Simulation summary

With MVS, we obtain for Ti$_{2}$Rh$_{2}$Co$_{2}$ZnAl (Imma) a calculated E$_{gap}$ of 0.00 eV. Calculations on CoNiCl$_{6}$ (P$\bar{3}$1m) with DFT (LDA) yield a total magnetic moment per atom of 0.12 Bohr magnetons per atom. Calculations on HgPtF6 (R-3) with DFT-PBEsol yield a median optical transition energy of 6.185 eV. Calculations on Fe$_{8}$PtNi (P3m1) with EAM (force field) yield a B$_{0}$ of 120 GPa. With DFT (LDA), we obtain for SnS$_{2}$O$_{8}$ (C2/m) an E$_{f}$ of -1.59 eV per atom. When SnS2O8 (phase not stated) is measured, the formation enthalpy is -1644.2 kJ/mol, or -1.5492 eV/atom (298 K). Calculations on CuAl$_{2}$AsSe$_{2}$ (I$\bar{4}$m2) with PET-MAD-S 1.6 (machine-learned potential) yield a shear modulus (VRH average) of 32.18 GPa, a polycrystalline Young's modulus (Hill) of 83.18 GPa, a C$_{11}$ of 120.0 GPa, a C$_{12}$ of 28.07 GPa, a C$_{13}$ of 52.55 GPa and a C$_{33}$ of 94.67 GPa. Calculations on Cu$_{4}$Al (P2$_{1}$3) ((001) in-plane biaxial strain of +1%) with DFT-PBEsol (remark: doubtful) yield a density of states within about 0.4 eV of the Fermi energy of 0.304 states/eV per atom and a strain-induced change in total energy of 1.098 meV per atom. Calculations on MnFe (Cmmm) (-1.2% biaxial strain in the (010) plane) with PBEsol+DMFT yield a calculated E$_{gap}$ of 0.00 eV. Calculations on MgCdZnSe$_{3}$ (P6$_{3}$mc) with hybrid DFT (HSE06) yield a calculated E$_{g}$^dir of 2.131 eV and a median optical transition energy of 6.686 eV. With DFT-PBEsol, we obtain for ReRuIr4 (P2/m) a volume of 14.0 Å³/atom. With hybrid DFT (HSE06), we obtain for LiPd$_{2}$Sb (Fm$\bar{3}$m) (in the YPd$_{2}$Sb lattice) a B$_{0}$ of 30 GPa. With DFT (LDA), we obtain for Ni$_{2}$AgCuAl$_{6}$ (P3m1) (remark: doubtful: it includes the strain energy of another functional's geometry) an E$_{f}$ of -0.39 eV per atom. Calculations on Ag$_{2}$Al (Immm) with DFT-PBEsol yield a density of states within about 0.4 eV of the Fermi energy of 0.245 states/eV per atom. With DFT-PBEsol, we obtain for MgWO$_{4}$ (magnesium tungsten oxide) (I4$_{1}$/a) (remark: doubtful) a direction-averaged hole mass m$_{h}$ (harmonic mean) of 1.801 m_e. With PET-OMat-S (machine-learned potential), we obtain for VMnFeMg (P$\bar{4}$3m) a transverse wave speed c$_{T}$ in a polycrystalline solid of 2.999 km/s and a Debye temperature Θ$_{D}$ from the average sound velocity of 411.4 K. Calculations on Cr$_{5}$Co (Cmmm) with MACE-MPA-0 (machine-learned potential) (remark: not the ground state) yield a volume of 11.6 Å³/atom.